First-principles data

Crystal, Space group, Theory, Remark, Result
barium zirconium selenide (Ba4ZrSe6), R-3c, r2SCAN+rVV10, -, gap slope with pressure -23.4 meV/GPa; theoretical gap slope with log volume 1.01 eV; theoretical least direct gap slope with log volume 1.18 eV; hydrostatic bulk modulus 43.0 GPa
cubic perovskite CaRbF3, -, r2SCAN shifted to the HSE06 gap, -, onset of direct absorption at 10 per μm 9.71 eV; direct absorption at 589 nm 0.00 per μm; efficiency of an ideal solar cell 0.5 μm thick by direct absorption 0.0 %
C16H20CoO10, P-1, r2SCAN+rVV10, -, mean Bader basin volume (Co) 9.2 Å³; mean Bader basin volume (H) 4.4 Å³; mean Bader basin volume (C) 9.1 Å³; mean Bader basin volume (O) 15.1 Å³
calcium gallium arsenide (Ca3Ga2As4), Pnnm, r2SCAN shifted to the HSE06 gap, -, refractive index at 589 nm (along a) 3.40; refractive index at 589 nm (along b) 3.72; refractive index at 589 nm (along c) 3.69
barium holmium protactinium oxide (Ba2HoPaO6), Fm-3m, r²SCAN, -, distance to the next valence band 0.00 eV
lithium thulium yttrium telluride (Li4TmY3Te8), R-3m, HSE06, 4f levels left out, theoretical band gap 1.59 eV
Cr2MoO8, Cmm2, r2SCAN+U+rVV10, -, net magnetic moment 0.00 μB/atom
FeRh2Ir intermetallic, I-4m2, r²SCAN, -, mean Bader basin volume (Fe) 9.6 Å³; mean Bader basin volume (Rh) 14.1 Å³; mean Bader basin volume (Ir) 16.4 Å³